Computed values

the diamond (100)/Mo3Ga interface was studied in r²SCAN, where its interface energy equals 4.30 J/m².

an Ag (001) coating on BaO-terminated BaZrO3 (001) (cubic perovskite structure) was studied in r2SCAN+rVV10 (remark: this method failed a lab check: a work of adhesion's change between two substrates), where its work of separation equals 0.66 J/m², its work of adhesion (at most twice the metal's surface energy) equals 0.66 J/m² and its contact angle equals 119 degrees.

Within r2SCAN+rVV10 with HSE06 band edges, the 2D heterostructure MoSe2/WSeTe is found to have an electron barrier from the lower sheet into the upper of -0.571 eV.

the 2D heterostructure ZrNCl/In2Se3-oct was studied in HSE06 with r2SCAN's spin-orbit shift, where its computed lower sheet's gap equals 1.504 eV and its computed upper sheet's gap equals 2.881 eV.

NiSi2(110)/Si(110) interface with In substituted for Si (1.59×10¹⁴/cm²) was studied in HSE (remark: an idealized interface; the same calculation in r2SCAN failed its lab check), where its segregation energy (from the interior of Si) equals -1.29 eV, its segregation energy (from the interior of NiSi2) equals -0.24 eV, its partition energy (inside NiSi2 less inside Si) equals -1.06 eV and its shift of the electron barrier (doped less clean) equals 0.05 eV.

TbAs (100) [Fm-3m] on a Ti3AlN (100) [Pm-3m] substrate was studied in r2SCAN+rVV10, where its work of separation equals 2.47 J/m², its shortest distance across equals 2.34 Å and its contact potential equals 0.21 eV.

the 3C-SiC (100)/GdSi2 interface was studied in r²SCAN, where its interface energy equals 1.56 J/m².

Ag (110) [Fm-3m] on a ZnSe (110) [F-43m] substrate was studied in r2SCAN+rVV10 (remark: this method failed a lab check: work of separation), where its work of separation equals 0.83 J/m².

the 1L PdS2/PtTe2 interface was studied in r2SCAN+rVV10, where its unrelaxed work of separation equals 0.296 J/m², its spacing equals 3.175 Å, its work function of the contact equals 4.387 eV and its change of vacuum level on adding the sheet equals 0.116 eV.

a Pt (111) coating on Y2SiO5 (−111) (X2 oxyorthosilicate structure) was studied in r2SCAN+rVV10 with HSE06 band edges, where its electron barrier equals 3.90 eV.

Within r2SCAN+rVV10 with HSE06 band edges, the 2D heterostructure WSeS/MoxW1−xSe2 (x = 0.5) is found to have an electron barrier from the lower sheet into the upper of -0.307 eV.

Within r²SCAN, a film of largely disordered Tl3Mg on a-ZrO2, interfacial oxygen 7 nm⁻² (remark: a learned potential made the glass; this method failed its lab check) is found to have an effective work function of 4.816 eV.

a film of LaCu2 (10-10) [P6/mmm] on InSb (110) [F-43m] was studied in r2SCAN+rVV10 with HSE06 band edges (remark: this method failed a lab check: a barrier's change between two metals on one substrate), where its electron barrier equals -0.24 eV and its hole barrier equals 0.33 eV.

Within a dielectric-dependent hybrid + spin-orbit coupling, the PbTiO3–NaNbxSb1−xO3 (x = 0.25) heterointerface, pseudomorphic on NaNb0.25Sb0.75O3(001) (remark: this method failed a lab check: barrier for electrons) is found to have an electron barrier from the first layer into the second of 0.306 eV.

the SrNb2O6 (101) [P2_1/c]/NaLuS2 (0001) [R-3m] heterojunction was studied in r2SCAN+rVV10 with HSE06 band edges, where its valence offset (film less substrate) equals -3.20 eV and its conduction offset (film less substrate) equals -1.94 eV.

a film of a-Si0.7Mg0.3O1.03N0.44 on 1L MoS2 was studied in r2SCAN with hybrid band edges (remark: a learned potential made the glass; this method failed its lab check), where its electron barrier equals 2.548 eV and its hole barrier equals 1.61 eV.